DFT results

r2SCAN predicts that a Ga atom (bonded to 4 O; 2.87 Å from the defect) at interstitial H (charge -1; as a hydroxyl; nearest metals Ga at 2.5 Å, In at 2.6 Å, In at 2.9 Å, Ga at 2.9 Å and In at 3.0 Å) in low-density non-crystalline InGaZnO4 (mass density 5.24 g/cm³) (remark: such values missed their lab check; a learned potential made the glass; metals trap two of the electrons, and in HSE06 such forms are almost never as stable as charge +1; includes a lasting rearrangement of the glass) has a C_Q(⁷¹Ga) of 8.6 MHz and an EFG asymmetry parameter η of 0.62.